Computed values

formula & symmetry & case & theory & isotropic hyperfine parameter a for ¹⁷O [MHz] & ¹⁷O anisotropic HFCC A$_{aniso}$ (A∥ = A$_{iso}$ + 2A_aniso) [MHz] & quadrupolar coupling constant χ of oxygen-17 [MHz] & electric field gradient asymmetry parameter & Voronoi spin population of the atom [electrons] & s-projected spin magnetization within the atom's PAW sphere [electrons] \\
\hline
α-Al2O3 & R-3c & Ga on Al's site next to Mg on Al's site, charge 0, spin 1/2, about C1 symmetry, nucleus: O with 2 Al at 1.84 to 1.95 Å and 1 Mg at 2.02 Å, with the most spin & HSE06 & -43.9 & -111 & -13.1 & 0.08 & 0.711 & 0.011 \\